Simulation summary

Calculations on NaRhF6 [R-3] (-2.4% biaxial strain in the (0001) plane) with SevenNet-0 (machine-learned potential) (remark: doubtful: it relaxed to a cell whose proportions differ from the given one's by over 8%) yield an energy relative to the unstrained cell of 0.529 meV/atom and a mean in-plane stress, positive in tension of -0.227 GPa. With PET-OMat-S (machine-learned potential), we obtain for Ta$_3$PtB$_4$ [Pmmm] a lowest optical phonon at the zone centre (negative if imaginary) of 101.0 cm⁻¹.